First-principles data

radium thorium oxide Ra6ThO8 (space group Fm-3m), (100) surface
functional: r2SCAN meta-GGA
surface energy: 0.43 J m-2

scandium indium oxide ScInO (space group R-3m), (10-14) surface
functional: r2SCAN meta-GGA
surface energy: 0.66 J m-2